Computed values

When SnSi$_4$C$_5$ (R3m) is calculated with GFN1-xTB (tight binding), the hole mass (harmonic mean over directions) is 1.529 m_e.